crystal & case & functional & remark & net Mo growth per cycle (100 °C) [atoms/nm²] & net Mo growth per cycle (200 °C) [atoms/nm²] & net Mo growth per cycle (300 °C) [atoms/nm²] & net Mo growth per cycle (400 °C) [atoms/nm²] \\
\hline
thermal ALD of Mo on Mo(110) from Mo((CH3)3CN)2(N(CH3)2)2, then O2, then H2 & doses: 10 Pa for 2 s then 100 Pa for 10 s then 100 Pa for 10 s, with 5 s purges & a mean-field microkinetic model on optB88-vdW//rev-vdW-DF2 (worse than guessing on published processes) & this model missed its lab check; the model has no sink for the precursor's carbon, so any that stays limits growth; saturation is unsure, as dense layers rebuild the surface; no growth of Mo, with solid MoO2 favoured; that may be false, as this functional puts deposition too far uphill & 0.00 & 0.00 & 0.00 & 0.0051 \\